DFT results

When monoclinic Tl$_3$LaSm$_2$Te$_6$ (C2/m) is calculated with r2SCAN+rVV10 (remark: 4f levels left out), the computed bandgap energy is 0.87 eV.
When tetragonal calcium hexafluorophosphate (P-4m2) is calculated with HSE06, the computed bandgap energy is 10.34 eV.
We ran HSE06 on monoclinic K$_3$CeU$_2$S$_6$ (C2/m) and found that its computed bandgap energy is 0.79 eV.
When Ho4GaSbS9 (Aea2) is calculated with HSE06 (remark: 4f levels left out), the computed bandgap energy is 3.14 eV.